First-principles data

When ordered Si₀.₅Sn₀.₅ (space group #160) is calculated with rSCAN (remark: doubtful: it includes the strain energy of another functional's geometry), the formation energy is 0.19 eV per atom.